Calculated properties

Q: What does harmonic transition-state theory on rev-vdW-DF2 give for the reaction (Cp)* → cyclo[CCHCHCHCH]* + H* on W(110) (remark: this method missed its lab check on barriers)?
A: The log₁₀ of the forward rate constant kf (s⁻¹) at 200 °C is 5.3, the log₁₀ of the forward rate constant kf (s⁻¹) at 300 °C is 6.8, the log₁₀ of the forward rate constant kf (s⁻¹) at 400 °C is 7.8 and the log10 of the reverse rate constant in s⁻¹ at 300 °C, per site at unit coverages is 3.5.

Q: What does LAK on r2SCAN geometries give for an O atom (bonded to 2 Ga and 1 Zn; 3.76 Å from the defect) at interstitial H (charge -1; as H on metal; nearest metals In at 1.7 Å, Zn at 3.2 Å, Ga at 3.4 Å, Ga at 3.7 Å and Zn at 3.8 Å) in amorphous InGaZnO4 of low density (4.75 g/cm³) (remark: such values missed their lab check; a learned potential made the glass; usually not the lowest form at this charge)?
A: The ¹⁷O quadrupolar coupling constant C_Q is -4.26 MHz.

Q: What does B3LYP-D4/C-PCM with no outer waters give for aqueous [WO2(HPO4)(OH)(H2O)2]⁻ (distorted octahedral, singlet, ligand bound by 1 phosphoryl O, protonated at phosphoryl O; ligand, in any protonation state: phosphate)?
A: The largest harmonic wavenumber is 3798 1/cm.

Q: What does HISS give for the Ti_Si–V_C center in 4H-silicon carbide (C_h–Si_k site pair, total magnetization 1 μ_B (q = +1) and 0 μ_B (q = 0)) (remark: the spin is unsure)?
A: The configuration-coordinate difference ΔQ between the q = +1 and q = 0 equilibrium geometries is 1.51 amu^½ Å and the peak atomic displacement for the +1/0 charge-state pair is 0.12 Å.

Task: estimate the transition-state theory on r2SCAN+rVV10 result for the reaction [C6H17N2Si]* + Hf(NEtMe)4 → NEtMe* + [C6H17N2Si]Hf(NEtMe)3* (Hf(NEtMe)4 = tetrakis(ethylmethylamido)hafnium) at a full inhibitor layer of bis(dimethylamino)dimethylsilane (bound by SiMe2(NMe2)2 → SiC6H17N2* + ½ H2; 1.9 per nm²) on clean Ru(0001) (lateral cell area 1.57 nm², under 10 Pa of gas) (remark: not checked against measurements; from a constrained structure, not a true saddle; with estimated vibrations).
Answer: log10 of the forward prefactor in s⁻¹ at 250 °C, with the adsorbed state as the initial state 9.7 and log10[k(250 °C)/s⁻¹] for the adsorbed precursor state reacting -19.5

Task: estimate the HSE06 result for a Ga DB (As_2O back-bonded) near Al2O3/In0.5Ga0.5As(001) with cation termination (0.5 Å into the In0.5Ga0.5As from interface 2, the lower cation-terminated (001) face of In0.5Ga0.5As against Al2O3, total charge 0, reaction: Ga• + H2O → Ga-OH + H) (remark: one path at one site in one model; the released atom ends up bonded, not free; not checked against measurements).
Answer: TS energy referenced to the separated reactants, neutral dangling bond and gas-phase H2O 0.77 eV

Q: What does ωB97M-V//r2SCAN+rVV10 give for the reaction O-HfCl3* + tBuOH → O-HfCl2(OtBu)* + HCl (co-reactant's ligand exchange; following O-H* + HfCl4 → O-HfCl3* + HCl; the grafted Hf is bonded to one O and one OH of the surface) on α-cristobalite SiO2(101) terminated by 4.9 non-geminal single silanol groups per nm² (lateral cell area of 1.63 nm²) (remark: r2SCAN+rVV10 missed its lab check on barriers)?
A: The ΔE‡ (from the adsorbed state) is 0.99 eV, the apparent activation energy (TS relative to the separated reactants) is -0.24 eV, the Ea,rev (from adsorbed products) is 0.05 eV and the overall energy barrier including desorption (largest rise from any state to a later one) is 1.26 eV.

Task: estimate the transition-state theory on r2SCAN+rVV10 result for the reaction MoCl5 → MoCl4* + Cl* at a full inhibitor layer of methanesulfonic acid (bound by MeSO3H + OH* → CH3SO3* + H2O; 3.6 per nm²), less one molecule per cell, on amorphous Al2O3 with 7.2 OH per 100 Å² of surface (lateral cell area 1.11 nm², under 10 Pa of gas) (remark: not checked against measurements; an unconfirmed saddle; one patch of a glass that a learned potential made; the product can fall back, so it assumes a further step that takes 1 s; the slab has a lower form; with estimated vibrations).
Answer: log10(net TOF / s⁻¹) at 250 °C, without competing reactions -0.9, log10(net TOF / s⁻¹) at 400 °C, without competing reactions -3.8 and log10(net TOF / s⁻¹) at 550 °C, without competing reactions -5.6

Q: What does HISS give for C substituting for O, with F added, near the a-Al2O3/a-InGaZnO4 interface (6.3 Å into the a-InGaZnO4 from interface 2) (remark: one site in one model; includes a wider rearrangement of the stack; the same calculation in HSE06 missed its lab check)?
A: The thermodynamic transition level ε(+4/+3) relative to the valence band maximum of amorphous InGaZnO4 is 1.94 eV.

Q: What does RPBE ΔSCF on r2SCAN+rVV10 geometries give for a Ti atom (in Cl3Ti; bonded to 3 Cl, and to 3 N of the surface) of the adsorbed product of the step N-H* + TiCl4 → N-TiCl3* + HCl on TiN(111) slab capped by a complete layer of NH in place of the next N plane (coverage 1.08 × 10¹⁴ cm⁻²) (remark: its lab check passed, but had no case like this; an idealized termination; its calibration, in a metal, may not carry over; the product may have lower forms; less sure for a transition metal in a compound)?
A: The Ti 2p3/2 core-electron binding energy (CEBE) from EF on a scale anchored to one measured line is 455.74 eV.

Task: estimate the HSE06-D3(BJ) on r2SCAN+rVV10 geometries result for a bilayer of H-WSTe (S-W-Te from the bottom) on WSe2 in AbA CaC stacking (sites lettered from the bottom, anions in capitals, strained to a common lattice) (remark: not checked against measurements; sensitive to the layer spacing, which this method didn't relax).
Answer: relative energy with respect to AbA BcB stacking 11.86 meV per unit cell

Q: What does r2SCAN+rVV10 give for an isolated slab with 5 metal-atom layers built from bulk P42/nmc ZrO2 in the (101) orientation (indices w.r.t. 3.6×3.6×5.2 Å cell, O swapped for 2 Cl on both sides, 1× per side per 45 Å²) (remark: not checked against measurements)?
A: The cation layer 1–2 spacing change vs. bulk (layer 1 at surface, avg. of both sides) is 0.1 % and the cation layer 2–3 spacing change vs. bulk (layer 1 at surface, avg. of both sides) is 0.1 %.

Task: estimate the rev-vdW-DF2 result for atomic H coadsorbed with 11.9 preadsorbed F atoms per nm² on Rh(111) (lateral cell area: 1.01 nm²).
Answer: shortest H-Rh distance (adsorbate H, surface Rh) 1.77 Å

Q: What does PBE0-D3(BJ)/SMD//B3LYP-D4 with no outer waters give for the aqueous conversion of [Ge(C6H4O7)(OH)2(H2O)]²⁻ (octahedral, singlet, ligand bound by 1 alcohol O and 2 carboxyl O) to [Ge(C6H5O7)(OH)3]²⁻ (octahedral, singlet, ligand bound by 1 alcohol O and 2 carboxyl O, protonated at carboxyl O) (balanced by liquid water; ligand, in any protonation state: citrate) (remark: not checked against measurements)?
A: The Gibbs energy change under standard-state conditions at 25 °C is -14.5 kJ/mol.

Task: estimate the r2SCAN+rVV10 result for a wurtzite AlN (11-20) slab model (space group P63mc, 10 cation layers, no substrate) (pristine surfaces, ε_biaxial = +2%) (remark: not checked against measurements).
Answer: ratio of mid-film to bulk polar displacement along the bulk polar direction 100 %, in-plane polar displacement of cations relative to anions at the film centre (magnitude) 0.611 Å and unsigned cation–anion polar displacement along the film normal at mid-thickness 0.000 Å

Q: What does harmonic transition-state theory on rev-vdW-DF2 give for HCO* → CH* + O* on the Si-terminated NbSi2(10-12) surface (remark: this method missed its lab check on barriers)?
A: The log₁₀ of the forward rate constant kf (s⁻¹) at 200 °C is 9.8, the log₁₀ of the forward rate constant kf (s⁻¹) at 300 °C is 10.4 and the log₁₀ of the forward rate constant kf (s⁻¹) at 400 °C is 10.8.

Q: What does HSE06 give for the Y_Si defect in β-silicon nitride (charge +1, spin 1, about Cs symmetry, nucleus: Si with 4 N at 1.73 to 1.75 Å, 3.32 Å from the atom with the most spin, mean of 2 alike) (remark: the isotropic part lacks core polarization)?
A: The ²⁹Si a_iso is 2.96 MHz and the anisotropic part b of the silicon-29 hyperfine interaction (where A∥ = a + 2b) is -0.43 MHz.

Task: estimate the HISS result for an intact O2 molecule in the interstitial space of amorphous In–Ga–Zn oxide (In/Ga/Zn = 1/4/1) (EF at CBM, vs. O2(g), site bordering a void, molecular O2 with S = 1 for q = 0, one O without metal bonds, the other with O–In bond length 2.62 Å) (remark: a learned potential made the glass; not checked against measurements, and a related check on crystals missed; without dispersion; one site in one model).
Answer: formation energy at charge -1 -0.11 eV and formation energy at charge -2 -1.31 eV

Q: What does optB88-vdW//rev-vdW-DF2 give for the hexagonal MoSi2(10-11) surface reaction MoO2Br2(ad) + H(ad) → MoO2Br(ad) + HBr(ad) (Si termination) (remark: the same calculation in rev-vdW-DF2 missed its lab check)?
A: The ΔE‡ from the separately adsorbed reactants is 1.44 eV.

Task: estimate the a mean-field microkinetic model on optB88-vdW//rev-vdW-DF2 (worse than guessing on published processes) result for thermal atomic layer deposition of molybdenum on Mo(110) with MoCp(CO)2(NO) as the precursor and CH3OH as the co-reactant (doses: 10 Pa for 2 s then 100 Pa for 10 s, with 5 s purges) (remark: this model missed its lab check; the model has no sink for the precursor's carbon, so any that stays limits growth; no growth of Mo, with solid C favoured; that may be false, as this functional puts deposition too far uphill).
Answer: net Mo loading per cycle at T = 100 °C 0.00 atoms/nm², net Mo loading per cycle at T = 200 °C 0.00 atoms/nm², net Mo loading per cycle at T = 300 °C 0.00 atoms/nm² and net Mo loading per cycle at T = 400 °C 0.00 atoms/nm²

Q: What does PBE0-D3(BJ)//ωB97X-D3(BJ) give for the gas-phase DI channel e⁻ + GeFI → 2e⁻ + GeI⁺ + F (remark: not checked against measurements)?
A: The thermochemical threshold at 0 K is 12.39 eV.

Q: What does CCSD(T)//PBE0-D3(BJ) give for the gas-phase reaction In(nacnac) → In + nacnac (nacnac: N,N'-dimethyl-2,4-pentanediiminato) (remark: not checked against measurements; spin-orbit coupling is treated only roughly)?
A: The BDE at 298 K is 328.9 kJ/mol.

Task: estimate the HSE06-D3(BJ)//r2SCAN+rVV10 result for the etch step (*Si)3Si• + XeF2(g) → (*Si)3SiF + XeF(g) (the dangling bond taking F from XeF2) on (111) surface of silicon with every outermost atom terminated by a single hydrogen atom (1.15 nm² slab model) (remark: its k-points omit Γ, so the gap may be too wide).
Answer: computed gap between the highest occupied and lowest unoccupied levels of the thin slab before reaction, including surface states 1.49 eV, vacuum-referenced highest occupied eigenvalue of the slab prior to the step -5.30 eV and position of the slab's lowest empty level prior to reaction, with the vacuum level set to zero -3.80 eV

Q: What does r2SCAN+rVV10 give for HfO2 (polar orthorhombic Pca2₁) doped with Sr on 3.12% of the cation sublattice and charge-balanced by vacancies on 1.56% of O sites (ε_biax = -2%, (111) film, one Hf31SrO63 SQS, monodomain, axes: 1 long, 3 along P (P = 0 in fluorite)) (remark: not checked against measurements)?
A: The elastic constant C11 is 435 GPa, the elastic constant C22 is 400 GPa, the elastic constant C33 is 386 GPa, the elastic constant C23 is 133 GPa, the elastic constant C13 is 137 GPa and the elastic constant C12 is 175 GPa.